DFT results

rhombohedral YSc2AlN4 (11-20) surface in R3m, 6.4-Å-thick slab
functional: DFT (LDA)
remark: doubtful: it includes the strain energy of another functional's geometry
surface energy per unit area: 2.36 J m⁻²